Calculated properties

Calculations on PtAg3 intermetallic (Pm-3m) with OFR2 yield a volume of 16.2 Å³ per atom. With DFT-PBEsol, we obtain for TiPd5Si4 (titanium palladium silicide) (P4/mmm) a volume of 14.1 Å³ per atom.